Computed values

trigonal Sc2YN3 (P-3m1) was studied in GGA-PBE, where its atomic volume equals 12.6 Å³ per atom.

Within GGA-PBE, orthorhombic NiLa2Si6 (Amm2) (lattice parameters set to La2PtSi6 values) is found to have a theoretical band-gap energy of 0.00 eV.

Within GGA-PBEsol, tetragonal VO2 (vanadium dioxide) (I4/m) (15 GPa) (remark: doubtful: the average over energy may be far from the value at the Fermi level itself, and can even change the other way) is found to have an average DOS within approximately ±0.4 eV of the Fermi level of 0.465 states/eV per atom and a spin polarisation in the vicinity of the Fermi level of 65.54 %.

tetragonal Pb2InNbO6 (lead indium niobate) (P4/mmm) was studied in LDA, where its unit-cell edge length a equals 4.052 Å, its lattice parameter c equals 8.164 Å, its volumetric mass density equals 8.897 g/cm3 and its average nearest-neighbor distance ⟨d_NN⟩ equals 2.135 Å.

Within PET-OMAD-S (machine-learned potential), orthorhombic SnSi3CGe3 (Pmm2) is found to have a bulk elastic modulus of 85 GPa.

Within GGA-PBEsol, tetragonal Cs2GeBrI5 (I4mm) is found to have a formation energy of -1.08 eV per atom.

A sheet of MoTaSe4 was studied in LDA (VWN), where its average DOS within approximately ±0.2 eV of the Fermi level equals 0.582 states/eV per atom.

Within GGA-PBE, rhombohedral Sc2BiAlO6 (R32) is found to have an atomic volume of 12.6 Å³ per atom.